Calculated properties

formula & symmetry & system & method & remark & result \\
\hline
α-alumina & - & zinc dopant on an aluminum site next to a vacant aluminum site, charge -2, spin 1, about C1 symmetry, nucleus: O with 2 Al at 1.85 to 1.90 Å and 1 Zn at 2.12 Å, 3.25 Å from the atom with the most spin & PBEsol on HSE06 geometries & - & isotropic hyperfine parameter a for ¹⁷O -13.1 MHz; electron–nuclear dipolar coupling constant T for ¹⁷O (A∥ = A$_{iso}$ + 2T) -42.5 MHz; nuclear quadrupole coupling constant of ¹⁷O -9.47 MHz; integrated spin magnetization in the atom's Voronoi volume 0.597 electrons \\
monoclinic hafnium oxide & P2$_{1}$/c, no. 14 & rhodium in an interstitial position, charge 0, spin 1/2, about C1 symmetry, nucleus: O with 3 Hf at 2.09 to 2.15 Å and 1 Rh at 2.17 Å, 2.17 Å from the atom with the most spin & DD-PBE0 on HSE06 geometries & this charge is never the stable one & isotropic hyperfine parameter a for ¹⁷O -31.7 MHz; electron–nuclear dipolar coupling constant T for ¹⁷O (A∥ = A$_{iso}$ + 2T) -9.03 MHz; nuclear quadrupole coupling constant of ¹⁷O -2.41 MHz; integrated spin magnetization in the atom's Voronoi volume 0.054 electrons \\
monoclinic zirconia & P2$_{1}$/c, no. 14 & chromium dopant on a zirconium site, charge 0, spin 1, about C1 symmetry, nucleus: O with 1 Cr at 2.02 Å and 3 Zr at 2.19 to 2.30 Å, 2.02 Å from the atom with the most spin & DD-PBE0 on HSE06 geometries & - & isotropic hyperfine parameter a for ¹⁷O 1.52 MHz; electron–nuclear dipolar coupling constant T for ¹⁷O (A∥ = A$_{iso}$ + 2T) 2.35 MHz; nuclear quadrupole coupling constant of ¹⁷O -2.17 MHz; integrated spin magnetization in the atom's Voronoi volume -0.013 electrons \\
α-quartz SiO2 & P3221 & Ge on Si's site next to interstitial Cu, charge 0, spin 1/2, about C1 symmetry, nucleus: O with 1 Si at 1.60 Å and 1 Ge at 1.77 Å, 3.44 Å from the atom with the most spin & r2SCAN on HSE06 geometries & this charge is never the stable one; in a test radical the isotropic part was over 25% off the all-electron value & isotropic hyperfine parameter a for ¹⁷O -26.9 MHz; electron–nuclear dipolar coupling constant T for ¹⁷O (A∥ = A$_{iso}$ + 2T) -6.59 MHz \\
HZO & Pc, no. 7 & lanthanum dopant on a hafnium site next to a vacant oxygen site, polar orthorhombic phase, Hf and Zr in alternate (001) planes, charge +2, spin 1/2, on the O site with 2 Hf and 1 Zr at a mean 2.11 Å, about C1 symmetry, nucleus: O with 2 Hf at 2.14 to 2.20 Å, 1 Zr at 2.28 Å and 1 O at 2.33 Å, with the most spin & HSE & the defect's images may have set the spin's place & isotropic hyperfine parameter a for ¹⁷O -54.4 MHz; electron–nuclear dipolar coupling constant T for ¹⁷O (A∥ = A$_{iso}$ + 2T) -100 MHz; nuclear quadrupole coupling constant of ¹⁷O -10.2 MHz; η 0.05; integrated spin magnetization in the atom's Voronoi volume 0.637 electrons; integrated s spin density inside the atomic PAW sphere 0.011 electrons \\
cassiterite (tin dioxide) & - & rhodium dopant on a tin site, charge +1, spin 1, about D2h symmetry, nucleus: O with 1 Rh at 1.96 Å and 2 Sn at 2.10 to 2.13 Å, 1.96 Å from the atom with the most spin, mean of 4 alike & r2SCAN on HSE06 geometries & in a test radical the isotropic part was over 25% off the all-electron value & isotropic hyperfine parameter a for ¹⁷O -8.36 MHz; electron–nuclear dipolar coupling constant T for ¹⁷O (A∥ = A$_{iso}$ + 2T) -11.3 MHz \\
monoclinic gallium oxide & - & lithium dopant on a gallium site next to a vacant oxygen site, charge -1, spin 1/2, on the O site with 3 Ga at a mean 1.91 Å and the Ga site with 6 O at a mean 2.00 Å, about C1 symmetry, nucleus: O with 4 Ga at 1.90 to 2.06 Å, 1.9 Å from the atom with the most spin & PBEsol on HSE06 geometries & this charge is never the stable one & isotropic hyperfine parameter a for ¹⁷O -38.2 MHz; electron–nuclear dipolar coupling constant T for ¹⁷O (A∥ = A$_{iso}$ + 2T) -8.09 MHz; nuclear quadrupole coupling constant of ¹⁷O -2.23 MHz; integrated spin magnetization in the atom's Voronoi volume 0.051 electrons \\
tetragonal SrTiO3 & I4/mcm & Rh on Ti's site, charge 0, spin 1/2, about C1 symmetry, nucleus: O with 1 Rh at 1.94 Å, 1 Ti at 2.01 Å and 2 Sr at 2.64 to 2.66 Å, 1.94 Å from the atom with the most spin & PBEsol on HSE06 geometries & some of the distortion may be the host's own & isotropic hyperfine parameter a for ¹⁷O -3.14 MHz; electron–nuclear dipolar coupling constant T for ¹⁷O (A∥ = A$_{iso}$ + 2T) -15.4 MHz; nuclear quadrupole coupling constant of ¹⁷O -4.91 MHz; integrated spin magnetization in the atom's Voronoi volume 0.102 electrons \\
MgO & Fm-3m & Rh on Mg's site, charge 0, spin 1/2, about D4h symmetry, nucleus: O with 5 Mg at 1.98 to 2.09 Å and 1 Rh at 2.28 Å, 2.28 Å from the atom with the most spin, mean of 2 alike & HSE & - & isotropic hyperfine parameter a for ¹⁷O -78.0 MHz; electron–nuclear dipolar coupling constant T for ¹⁷O (A∥ = A$_{iso}$ + 2T) -15.2 MHz; nuclear quadrupole coupling constant of ¹⁷O -1.09 MHz; η 0.00; integrated spin magnetization in the atom's Voronoi volume 0.091 electrons; integrated s spin density inside the atomic PAW sphere 0.009 electrons \\
hexagonal La2O3 & P-3m1 & Al on La's site next to interstitial O, charge +1, spin 1/2, about C1 symmetry, nucleus: O with 1 Al at 1.83 Å and 3 La at 2.49 to 2.58 Å, 2.4 Å from the atom with the most spin & HSE & - & isotropic hyperfine parameter a for ¹⁷O -23.4 MHz; electron–nuclear dipolar coupling constant T for ¹⁷O (A∥ = A$_{iso}$ + 2T) -18.3 MHz; nuclear quadrupole coupling constant of ¹⁷O -1.50 MHz; η 0.67; integrated spin magnetization in the atom's Voronoi volume 0.107 electrons; integrated s spin density inside the atomic PAW sphere 0.004 electrons \\